Computed values

When SO3 (space group P21/c) is calculated with r²SCAN+rVV10, the computed band gap is 6.12 eV. When Ga2AlPAs2 (space group P3m1, no. 156) (+1.5% biaxial strain in the (0001) plane) is calculated with OFR2, the atomic volume is 22.2 Å³ per atom. When SrBa2PbTeSe3 (space group Pm) is calculated with r²SCAN+rVV10 (remark: doubtful: it includes the strain energy of another functional's geometry), the E_f is -1.86 eV/atom. We ran hybrid DFT (HSE06) on LaMnFePb2 (space group I-4m2) (remark: not the ground state) and found that its E_f is -0.20 eV/atom. We ran hybrid DFT (HSE06) on TiVN (space group P3m1, no. 156) and found that its Debye temperature (elastic) is 686.8 K. We ran DFT (r2SCAN) on RbMgInF4 (space group I4mm, no. 107) (remark: without LO-TO splitting) and found that its top zone-centre optical mode is 472 cm^-1. When K2GeBr4 (space group C2/m, no. 12) (-0.5% biaxial strain in the (001) plane) is calculated with r²SCAN+D3(BJ), the direction-averaged optical dielectric constant is 3.747 and the direction-averaged n(0) is 1.936. When In4GaAs5 (space group I-4, no. 82) is calculated with PET-OMat-S (machine-learned potential), the second-order elastic constant C44 is 35.60 GPa, the Hill-averaged Poisson ratio is 0.272, the calculated Vickers hardness (empirical relation) is 4.087 GPa, the longitudinal wave velocity of the polycrystalline aggregate is 4.042 km s⁻¹, the transverse sound velocity vt of the polycrystalline aggregate is 2.263 km s⁻¹ and the Debye temperature (elastic) is 245.8 K. We ran PET-OMAD-S (machine-learned potential) on PbZnCd2Se2Te2 (space group Cm, no. 8) and found that its Voigt–Reuss–Hill shear modulus is 13.02 GPa, its isotropic Young's modulus in the Voigt–Reuss–Hill (VRH) scheme is 34.75 GPa, its maximum phonon frequency at Γ (simulation cell) is 207.4 cm^-1, its mixing energy relative to PbCd3Se2Te2 and PbZn3Se2Te2 in the Cm structure is -8.277 meV per atom, its Hill-averaged Poisson ratio is 0.335 and its longitudinal wave velocity of the polycrystalline aggregate is 2.897 km s⁻¹. When CdI2-type silicon(IV) sulfide (space group P-3m1, no. 164) (+1.2% shear strain between [11-20] and [0001]) is calculated with r²SCAN+rVV10, the mean distance to the closest neighbouring atom is 2.303 Å, the shortest center-to-vertex distance in the S coordination polyhedron is 2.303 Å and the maximum first-shell S–neighbour separation r_max is 2.305 Å. We ran r²SCAN+rVV10 on SnBi2Te4 (space group R-3m) and found that its atomic volume is 34.1 Å³ per atom. When Ag2RuBr6 (space group R-3, no. 148) is calculated with r²SCAN+rVV10, the a-axis length is 6.834 Å, the cell length c is 17.34 Å, the calculated density is 5.657 g/cc and the mean distance to the closest neighbouring atom is 2.559 Å. When ZrRu2Si2 (space group I4/mmm, no. 139) is calculated with hybrid DFT (HSE06), the computed band gap is 0.00 eV. When ZrHf2SSe5 (space group P3m1) (on the lattice of ZrPt2SSe5) is calculated with HISS, the computed smallest valence-to-conduction band gap at the same k-point is 1.524 eV. We ran DFT (r2SCAN) on LaTlSe2 (space group R-3m) and found that its atomic volume is 32.4 Å³ per atom. We ran DFT (PBEsol) on TaV2N3 (space group P4/mmm, no. 123) (on the lattice of TaNb2N3) and found that its lowest q = 0 optical phonon frequency ν_opt (minus sign if imaginary) is -155.1 cm^-1. When IrGe2 (space group Fm-3m) is calculated with DFT (PBEsol), the atomic volume is 17.2 Å³ per atom. We ran DFT (r2SCAN) on Si3Ge2Sn (space group P3m1, no. 156) and found that its atomic volume is 23.2 Å³ per atom. We ran DFT (r2SCAN) on SrPbAlNbO6 (space group F-43m, no. 216) (remark: doubtful) and found that its electron effective mass is 1.11 m_e. We ran DFT (PBEsol) on Ca2OTe (space group P4/nmm, no. 129) and found that its static k value is 14.3. We ran MACE-MPA-0 (machine-learned potential) on CdZn3O4 (space group P-4m2, no. 115) and found that its atomic volume is 13.4 Å³ per atom. We ran r²SCAN+D3(BJ) on HfTiNb2Se8 (space group C2/m) and found that its calculated density is 6.391 g/cc, its mean distance to the closest neighbouring atom is 2.586 Å, its a-axis length is 12.33 Å, its cell parameter along the b axis is 7.115 Å, its cell length c is 8.727 Å and its angle β between the conventional lattice vectors a and c is 134.9 degrees. We ran vdW-DF2 on Mo2Ge (space group P-3m1, no. 164) and found that its N(E) within ~0.2 eV of EF is 0.884 states/eV per atom and its average band velocity magnitude at EF is 5.097 10⁵ m/s. We ran DFT (PBEsol) on Sr2MnSnO6 (space group I4/m, no. 87) and found that its E_f is -2.32 eV/atom. When Cs2OsO2Cl4 (space group C2/m, no. 12) is calculated with BEEF-vdW (remark: doubtful), the harmonic mean of the directional hole effective masses is 5.697 m_e. We ran MACE-MPA-0 (machine-learned potential) on LiSc2TaO6 (space group P2_1/c, no. 14) and found that its Voigt–Reuss–Hill shear modulus is 58.31 GPa, its isotropic Young's modulus in the Voigt–Reuss–Hill (VRH) scheme is 148.1 GPa, its Hill-averaged Poisson ratio is 0.270, its longitudinal wave velocity of the polycrystalline aggregate is 5.831 km s⁻¹, its transverse sound velocity vt of the polycrystalline aggregate is 3.275 km s⁻¹ and its Debye temperature (elastic) is 481.8 K. We ran revTPSS on Ba3InO (space group Pm-3m, no. 221) and found that its N(E) within ~0.2 eV of EF is 0.975 states/eV per atom. We ran BEEF-vdW on Ba4O3 (space group P-43m, no. 215) and found that its lowest q = 0 optical phonon frequency ν_opt (minus sign if imaginary) is 74.66 cm^-1. We ran DFT (PBEsol) on Ti3VC3N (space group Amm2) and found that its bulk elastic modulus is 290 GPa. When HfCuIn (space group Immm, no. 71) is calculated with PET-OMAD-S (machine-learned potential) (remark: doubtful: the cell is unstable against strain in DFT), the bulk elastic modulus is 109 GPa. We ran GW (G0W0@r²SCAN) on Cu2InBSe4 (space group I-4, no. 82) and found that its computed smallest valence-to-conduction band gap at the same k-point is 1.292 eV. When Ti5Mo (space group P4/mmm, no. 123) is calculated with LDA (VWN), the N(E) within ~0.2 eV of EF is 1.990 states/eV per atom.